- Nb-Ru-Rh-Al compound NbRuRhAl (space group P4mm): HSE06 (remark: doubtful: it includes the strain energy of another functional's geometry) ΔE_f -0.81 eV atom⁻¹
- GdCo9Si2 (space group I41/amd): r2SCAN (remark: doubtful: it includes the strain energy of another functional's geometry) ΔE_f -0.21 eV atom⁻¹
- Co-Pt-Cu compound CoPt5Cu4 (space group P4/mmm): HSE06 (remark: doubtful: it includes the strain energy of another functional's geometry) ΔE_f -0.25 eV atom⁻¹
- Gd2O3 (gadolinium oxide) (space group Ia-3): r2SCAN ΔE_f -3.72 eV atom⁻¹ [experiment: formation enthalpy -1819.6 kJ/mol (298.15 K)]
- CsRbAg6TeS3 (space group Cm): r2SCAN ΔE_f -0.50 eV atom⁻¹
- Ru-Co-Ni compound RuCo5Ni (space group R3m): PET-OMat-S (machine-learned potential) ΔE_f 0.10 eV atom⁻¹
- Mo3S4Te2 (space group Cm): r2SCAN+rVV10 ΔE_f -0.78 eV atom⁻¹
- La-Au-Ga compound La2Au2Ga (space group P4/mbm): PBEsol ΔE_f -0.72 eV atom⁻¹
- Sn6Te3Se2 (space group C2/m): r2SCAN ΔE_f -0.17 eV atom⁻¹
- Ga4PSb3 (space group P-43m): rMS-RPBEl ΔE_f -0.15 eV atom⁻¹
- La5SiTe4 (space group I4/m): TM (remark: doubtful: it includes the strain energy of another functional's geometry) ΔE_f -1.51 eV atom⁻¹
- Zr-Nb-Ru compound ZrNb3Ru (space group R3m): r2SCAN ΔE_f -0.15 eV atom⁻¹
- Ti2Pd2GaBi (space group I-42d): r2SCAN ΔE_f -0.51 eV atom⁻¹
- Ir-Rh-Co compound Ir3Rh5Co8 (space group P3m1): r2SCAN ΔE_f 0.05 eV atom⁻¹
- double perovskite La2NiTiO6: HSE06 ΔE_f -3.14 eV atom⁻¹
- PtPd3Te4Se4 (space group Cm): LDA (remark: doubtful: it includes the strain energy of another functional's geometry) ΔE_f -0.37 eV atom⁻¹
- Ti4Ru2Ir (space group P-1): PBEsol ΔE_f -0.72 eV atom⁻¹
- Co3Ni2O8 (space group C2/m): r2SCAN+rVV10 (remark: doubtful: it includes the strain energy of another functional's geometry) ΔE_f -1.21 eV atom⁻¹
- LiBC (space group P63/mmc): vdW-DF-cx (remark: doubtful: it includes the strain energy of another functional's geometry) ΔE_f -0.40 eV atom⁻¹
- V7Rh (space group I4/mmm): HSE06 (remark: doubtful: it includes the strain energy of another functional's geometry) ΔE_f -0.26 eV atom⁻¹
- NbV3O10 (niobium vanadium oxide) (space group Pm): MS1 (remark: doubtful: it includes the strain energy of another functional's geometry) ΔE_f -2.40 eV atom⁻¹
- Hg4ZnS5 (space group I-4m2): r2SCAN (remark: doubtful: it includes the strain energy of another functional's geometry) ΔE_f -0.33 eV atom⁻¹
- Pd-Co-Ni compound Pd2Co8Ni (space group C2/m): HSE06 (remark: doubtful: the cell isn't fully relaxed) ΔE_f -0.19 eV atom⁻¹
- LaScCo2GeSi (space group Imm2): HSE06 ΔE_f -0.55 eV atom⁻¹